Q: What does harmonic transition-state theory on r2SCAN+rVV10//rev-vdW-DF2 give for cyclo[CH(SiH3)CHCHCHCH]* -> cyclo[CH(SiH2)CHCHCHCH]* + H* on Si-terminated Mo3Si(110) (remark: the same calculation in rev-vdW-DF2 missed its lab check on barriers)?
A: The log10 of the rate constant of the forward reaction in s⁻¹ at 200 °C is 11.2, the log10 of the rate constant of the forward reaction in s⁻¹ at 300 °C is 11.6, the log10 of the rate constant of the forward reaction in s⁻¹ at 400 °C is 11.9 and the log10 of the probability of reaction per surface impingement from the gas at 300 °C is 0.0.

Task: estimate the HSE06 + Boltzmann transport with a constant mean free path result for orthorhombic Hf3Cu4Si4 [Immm] (r2SCAN structure, axes a < b < c) (remark: the same calculation in r2SCAN missed its lab check).
Answer: Hall carrier concentration n_H at 295 K (from the magnitude of the mean R_H) 2.55 ×10²² cm⁻³ and Hall mobility per nanometre of carrier mean free path (T = 295 K) 1.33 cm² V⁻¹ s⁻¹

Task: estimate the PBEsol ΔSCF on r2SCAN geometries result for a S–Se defect pair (SSi–SeSi) in c-silicon (charge +2, atom: S with 3 Si at 2.28 to 2.29 Å, part of the defect) (remark: such values missed their lab check, which had only other elements; one k-point can split like atoms by about 0.3 eV; less sure, as charge may have moved towards the hole).
Answer: S 2p XPS chemical shift vs. S on the Si site (q = 0) 0.49 eV

Q: What does DFT (r2SCAN) give for a Zn atom (bonded to 4 O; 3.39 Å from the defect) at an O vacancy holding two H (charge +2; as one H on metal and a hydroxyl; the missing O was bonded to 2 In and 1 Ga; nearest metals In at 2.1 Å, In at 2.4 Å, Ga at 2.4 Å, Ga at 3.2 Å and Zn at 3.5 Å) in amorphous In-Ga-Zn oxide (In:Ga:Zn = 3:1:2) (remark: such values missed their lab check; a learned potential made the glass; the sign means little, as η is near 1)?
A: The nuclear quadrupole coupling constant C_Q of ⁶⁷Zn is -26.9 MHz and the quadrupolar asymmetry is 0.90.

Q: What does rev-vdW-DF2 on r2SCAN+rVV10 geometries give for one Sb atom on free-standing monolayer h-BN with a four-atom hole (one N and its three neighbours) (remark: the same calculation in r2SCAN+rVV10 missed its lab check)?
A: The E_bind at the most favourable binding site, free-atom reference, positive when bound is 5.80 eV and the energy at the most stable site relative to an adatom on the pristine sheet is -5.63 eV.

Q: What does r2SCAN+rVV10 give for polar orthorhombic ZrO2 (space group 29) with cation-site In at 6.25% and compensating O vacancies on 1.56% of the O sublattice ((111) film at +2% biaxial strain, one quasi-random Zr30In2O63 cell)?
A: The effective coordination number around In is 5.9, the average length of bonds to In is 2.185 Å, the effective coordination number around Zr is 6.5, the average length of bonds to Zr is 2.151 Å, the effective coordination number around O is 3.3 and the average length of bonds to O is 2.153 Å.

Task: estimate the ωB97M-V//ωB97X-D3(BJ) result for the ionizing collision of an electron with a free LaBr molecule yielding La + Br⁺ + 2e (remark: not checked against measurements; includes a large, rough spin-orbit shift; a ground state's spin is unsure; spin-contaminated; an atom's spin-orbit lowering may be too small).
Answer: 0 K thermochemical threshold energy 16.08 eV

Task: estimate the CCSD(T)//ωB97X-D3(BJ) result for the splitting of a free SiH3OO molecule into neutral SiH3O and O fragments (parent molecule: silylperoxyl radical) (remark: not checked against measurements).
Answer: BDE(0 K) 2.59 eV